{"formula": "amorphous In-Ga-Zn-O (In:Ga:Zn = 3:1:2)", "case": "O atom (bonded to 3 In; to 3 In and 1 Zn without the defect; 2.29 Å from the defect) at an O vacancy holding two H (charge +2; as one H on metal and a hydroxyl; the missing O was bonded to 2 In and 1 Ga; nearest metals Ga at 1.8 Å, In at 2.2 Å, In at 2.4 Å, Ga at 3.4 Å and Zn at 3.5 Å)", "xc": "r2SCAN meta-GGA", "remark": "such values missed their lab check; a learned potential made the glass", "¹⁷O C_Q [MHz]": 5.31, "quadrupolar asymmetry": 0.41}
{"formula": "amorphous Ga-Zn mixed oxide with a molar Ga-to-Zn ratio of 2:1", "case": "O atom (bonded to 1 Ga and 3 Zn; 3.99 Å from the defect) at an O vacancy holding one H (charge +1; as H on metal; the missing O was bonded to 2 Ga and 2 Zn; nearest metals Ga at 1.8 Å, Zn at 2.1 Å, Ga at 2.4 Å, Zn at 2.6 Å and Ga at 3.4 Å)", "xc": "r2SCAN meta-GGA", "remark": "such values missed their lab check; a learned potential made the glass", "¹⁷O C_Q [MHz]": -4.21, "quadrupolar asymmetry": 0.55}
{"formula": "amorphous In-Ga-Zn-O (In:Ga:Zn = 1:2:1)", "case": "O atom (bonded to 1 Ga and 2 Zn; 2.68 Å from the defect) at an O vacancy holding one H (charge +1; as H on metal; the missing O was bonded to 1 In, 1 Ga and 1 Zn; nearest metals Ga at 1.8 Å, In at 2.1 Å, Zn at 2.5 Å, Ga at 2.8 Å and Zn at 3.4 Å)", "xc": "HSE06 on r2SCAN geometries", "remark": "such values missed their lab check; a learned potential made the glass", "¹⁷O C_Q [MHz]": 5.63}
{"formula": "low-density non-crystalline InGaZnO₄ (mass density 4.75 g/cm³)", "case": "O atom (bonded to 2 In and 1 Zn; 3.73 Å from the defect) at interstitial H (charge -1; as a hydroxyl; nearest metals Zn at 2.4 Å, In at 2.5 Å, Zn at 2.5 Å, Zn at 2.9 Å and Ga at 3.1 Å)", "xc": "HSE06 on r2SCAN geometries", "remark": "such values missed their lab check; a learned potential made the glass; metals trap two of the electrons, and in HSE06 such forms are almost never as stable as charge +1", "¹⁷O C_Q [MHz]": 4.88}
{"formula": "amorphous In-Ga-Zn-O (In:Ga:Zn = 1:1:4)", "case": "O atom (bonded to 1 Ga and 3 Zn; 3.18 Å from the defect) at an O vacancy holding one H (charge -1; as H on metal; the missing O was bonded to 1 In and 3 Zn; nearest metals Ga at 1.5 Å, In at 1.8 Å, Zn at 2.5 Å, Zn at 2.6 Å and Zn at 3.3 Å)", "xc": "r2SCAN meta-GGA", "remark": "such values missed their lab check; a learned potential made the glass; metals trap two of the electrons, and in HSE06 such forms are almost never as stable as charge +1", "¹⁷O C_Q [MHz]": -2.56, "quadrupolar asymmetry": 0.79}
{"formula": "amorphous In-Ga-Zn-O (In:Ga:Zn = 4:1:1)", "case": "O atom (bonded to 1 In and 2 Ga; 2.62 Å from the defect) at an O vacancy holding one H (charge -1; as H on metal; the missing O was bonded to 4 In; nearest metals Ga at 1.7 Å, In at 1.7 Å, In at 1.8 Å, In at 3.2 Å and Zn at 3.6 Å)", "xc": "HSE06 on r2SCAN geometries", "remark": "such values missed their lab check; a learned potential made the glass; it may ionize in a larger cell; metals trap two of the electrons, and in HSE06 such forms are almost never as stable as charge +1", "¹⁷O C_Q [MHz]": 5.51}
{"formula": "amorphous In-Zn oxide (In:Zn = 1:1)", "case": "O atom (bonded to 2 In and 2 Zn; to 1 In and 2 Zn without the defect; 2.69 Å from the defect) at interstitial H (charge -1; as H on metal; nearest metals In at 1.8 Å, Zn at 2.3 Å, Zn at 2.7 Å, Zn at 2.9 Å and Zn at 3.0 Å)", "xc": "LAK on r2SCAN geometries", "remark": "such values missed their lab check; a learned potential made the glass; usually not the lowest form at this charge; includes a lasting rearrangement of the glass; the sign means little, as η is near 1", "¹⁷O C_Q [MHz]": -2.10}
{"formula": "amorphous In-Ga-Zn-O (In:Ga:Zn = 2:1:2)", "case": "O atom (bonded to 4 Zn; 3.07 Å from the defect) at interstitial H (charge -1; as H on metal; nearest metals Zn at 1.6 Å, In at 2.0 Å, Zn at 2.8 Å, Zn at 3.5 Å and Zn at 3.6 Å)", "xc": "r2SCAN meta-GGA", "remark": "such values missed their lab check; a learned potential made the glass; usually not the lowest form at this charge", "¹⁷O C_Q [MHz]": -1.95, "quadrupolar asymmetry": 0.81}
{"formula": "amorphous In-Zn mixed oxide with a molar In-to-Zn ratio of 1:3", "case": "O atom (bonded to 2 In and 2 Zn; 3.12 Å from the defect) at an O vacancy (charge +2; the missing O was bonded to 3 In and 1 Zn; nearest metals Zn at 1.7 Å, In at 2.6 Å, In at 2.7 Å, In at 2.8 Å and Zn at 3.2 Å)", "xc": "LAK on r2SCAN geometries", "remark": "such values missed their lab check; a learned potential made the glass; includes a lasting rearrangement of the glass", "¹⁷O C_Q [MHz]": 1.81}
{"formula": "amorphous In-Ga-Zn-O (In:Ga:Zn = 5:1:3)", "case": "O atom (bonded to 4 In; 2.50 Å from the defect) at an O vacancy (charge +2; the missing O was bonded to 2 In and 2 Zn; nearest metals In at 2.4 Å, Zn at 2.5 Å, Zn at 2.5 Å, In at 2.7 Å and Zn at 3.0 Å)", "xc": "LAK on r2SCAN geometries", "remark": "such values missed their lab check; a learned potential made the glass", "¹⁷O C_Q [MHz]": 3.66}
{"formula": "amorphous In-Ga-Zn oxide (In:Ga:Zn = 4:2:3)", "case": "O atom (bonded to 3 Ga and 1 Zn; 3.55 Å from the defect) at interstitial H (charge +1; as a hydroxyl; nearest metals Ga at 2.3 Å, Zn at 2.4 Å, Ga at 2.8 Å, In at 3.1 Å and Zn at 3.2 Å)", "xc": "LAK on r2SCAN geometries", "remark": "such values missed their lab check; a learned potential made the glass", "¹⁷O C_Q [MHz]": -2.07}
{"formula": "amorphous In-Ga mixed oxide with a molar In-to-Ga ratio of 1:1", "case": "O atom (bonded to 3 In at 2.03 to 2.11 Å), quenched sample no. 4, free of defects", "xc": "r2SCAN meta-GGA", "remark": "such values missed their lab check; a learned potential made the glass", "¹⁷O C_Q [MHz]": 5.52, "quadrupolar asymmetry": 0.67}
{"formula": "amorphous In-Ga-Zn-O (In:Ga:Zn = 1:1:2)", "case": "O atom (bonded to 1 In, 1 Ga and 1 Zn; 3.88 Å from the defect) at interstitial H (charge -1; as H on metal; nearest metals Zn at 1.7 Å, In at 1.9 Å, Zn at 3.2 Å, Ga at 3.3 Å and Ga at 3.3 Å)", "xc": "r2SCAN meta-GGA", "remark": "such values missed their lab check; a learned potential made the glass; usually not the lowest form at this charge", "¹⁷O C_Q [MHz]": 5.40, "quadrupolar asymmetry": 0.34}
{"formula": "amorphous In-Ga-Zn-O (In:Ga:Zn = 2:2:1)", "case": "O atom (bonded to 1 In, 1 Ga and 1 Zn; 3.30 Å from the defect) at interstitial H (charge +1; as a hydroxyl; nearest metals Ga at 2.4 Å, In at 2.5 Å, Ga at 2.7 Å, Ga at 2.8 Å and In at 3.2 Å)", "xc": "r2SCAN meta-GGA", "remark": "such values missed their lab check; a learned potential made the glass", "¹⁷O C_Q [MHz]": 5.20, "quadrupolar asymmetry": 0.16}
{"formula": "amorphous Ga-Zn oxide (Ga:Zn = 1:2)", "case": "O atom (bonded to 1 Ga and 3 Zn; 2.78 Å from the defect) at interstitial H (charge -1; as a hydroxyl; nearest metals Zn at 2.4 Å, Ga at 2.4 Å, Zn at 2.4 Å, Zn at 2.7 Å and Zn at 2.7 Å)", "xc": "LAK on r2SCAN geometries", "remark": "such values missed their lab check; a learned potential made the glass; metals trap two of the electrons, and in HSE06 such forms are almost never as stable as charge +1", "¹⁷O C_Q [MHz]": 3.19}
{"formula": "amorphous In-Ga-Zn-O (In:Ga:Zn = 1:4:1)", "case": "O atom (bonded to 2 Ga and 1 Zn at 1.84 to 1.95 Å), quenched sample no. 1, free of defects", "xc": "LAK on r2SCAN geometries", "remark": "such values missed their lab check; a learned potential made the glass", "¹⁷O C_Q [MHz]": 4.13}
{"formula": "amorphous In-Zn mixed oxide with a molar In-to-Zn ratio of 5:1", "case": "O atom (bonded to 4 In at 2.09 to 2.36 Å), quenched sample no. 1, free of defects", "xc": "LAK on r2SCAN geometries", "remark": "such values missed their lab check; a learned potential made the glass", "¹⁷O C_Q [MHz]": 2.12}
{"formula": "amorphous In-Ga-Zn-O (In:Ga:Zn = 2:1:1)", "case": "O atom (bonded to 2 In and 1 Ga at 1.83 to 2.14 Å), quenched sample no. 4, free of defects", "xc": "r2SCAN with semicore states", "remark": "such values missed their lab check; a learned potential made the glass", "¹⁷O C_Q [MHz]": 6.30}
{"formula": "amorphous In-Ga mixed oxide with a molar In-to-Ga ratio of 3:1", "case": "O atom (bonded to 2 In and 1 Ga at 1.83 to 2.19 Å), quenched sample no. 1, free of defects", "xc": "r2SCAN meta-GGA", "remark": "such values missed their lab check; a learned potential made the glass", "¹⁷O C_Q [MHz]": 4.88, "quadrupolar asymmetry": 0.39}
{"formula": "amorphous In-Ga-Zn-O (In:Ga:Zn = 3:2:1)", "case": "O atom (bonded to 1 In, 1 Ga and 1 Zn at 1.81 to 2.08 Å), quenched sample no. 1, free of defects", "xc": "HSE06 on r2SCAN geometries", "remark": "such values missed their lab check; a learned potential made the glass", "¹⁷O C_Q [MHz]": 4.34}
{"formula": "Ga₂O₃ with an amorphous structure", "case": "O atom (bonded to 3 Ga at 1.88 to 1.94 Å), quenched sample no. 2, free of defects", "xc": "LAK on r2SCAN geometries", "remark": "such values missed their lab check; a learned potential made the glass", "¹⁷O C_Q [MHz]": 5.14}